Simulation summary

GGA-PBEsol run on Fr2PtH2 (space group I4/mmm), Co substituting for Pt, 1 in 5 finished: ΔE_sub = 2.7 eV
PET-OMat-S (machine-learned potential) run on Au3Cu (space group Pm-3m), As substituting for Au, 1 in 24 finished: ΔE_sub = 0.7 eV